Computed values

We ran r2SCAN on tetragonal Th$_{2}$N$_{2}$Te(101) surface (space group I4/mmm, #139) (terminated by Th over N, from the bulk band edges) and found that its E$_{vac}$ − E$_{CBM}$ is 1.02 eV. We ran r²SCAN+U on orthorhombic VPO$_{4}$(001) surface (space group Cmcm, #63) (terminated by a half-occupied layer of V over O, from the bulk band edges) and found that its E$_{vac}$ − E$_{CBM}$ is 3.71 eV. We ran HSE06 on tetragonal La$_{2}$NiO$_{4}$(101) surface (space group I4/mmm, #139) (terminated by O over La, from the bulk band edges) and found that its E$_{vac}$ − E$_{CBM}$ is 1.58 eV. We ran HSE06 on tetragonal LiBeP(100) surface (space group P4/nmm, #129) (terminated by a half-occupied layer of LiBeP over LiBeP, from the bulk band edges) and found that its E$_{vac}$ − E$_{CBM}$ is 3.00 eV. When orthorhombic Ba$_{2}$ZnSe$_{3}$(001) surface (space group Pnma, #62) (terminated by Ba over Se, from the bulk band edges) is calculated with r²SCAN+rVV10, the E$_{vac}$ − E$_{CBM}$ is 2.16 eV. We ran r2SCAN on CuAu-ordered CuAlS$_{2}$(001) surface (terminated by a half-occupied layer of Cu over S, from the bulk band edges) and found that its E$_{vac}$ − E$_{CBM}$ is 2.81 eV. When cubic ZnBe$_{3}$Se$_{4}$(110) surface (space group P$\bar{4}$3m, #215) (terminated by Se over 2 Be, from the bulk band edges) is calculated with r2SCAN, the E$_{vac}$ − E$_{CBM}$ is 2.99 eV. When monoclinic Ba$_{2}$GdMoO$_{6}$(001) surface (space group C2/m, #12) (terminated by O over 2 Ba, from the bulk band edges) is calculated with r²SCAN+U, the E$_{vac}$ − E$_{CBM}$ is 1.63 eV. When triclinic CaFe$_{2}$(P$_{2}$O$_{7}$)$_{2}$(01$\bar{1}$) surface (space group P$\bar{1}$, #2) (terminated by 2 O over O, from the bulk band edges) is calculated with HSE06, the E$_{vac}$ − E$_{CBM}$ is 5.34 eV. We ran r²SCAN+U on monoclinic Bi$_{4}$CoAl$_{7}$O$_{18}$(100) surface (space group P2, #3) (terminated by Bi over AlO$_{2}$, from the bulk band edges) and found that its E$_{vac}$ − E$_{CBM}$ is 2.21 eV. We ran r2SCAN on rhombohedral Ba$_{3}$Lu$_{4}$O$_{9}$(01$\bar{1}$2) surface (space group R32, #155) (terminated by BaO over O, from the bulk band edges) and found that its E$_{vac}$ − E$_{CBM}$ is 0.39 eV. When monoclinic AlNbO$_{4}$(011) surface (space group P2/c, #13) (terminated by O over Al, from the bulk band edges) is calculated with r2SCAN, the E$_{vac}$ − E$_{CBM}$ is 3.47 eV.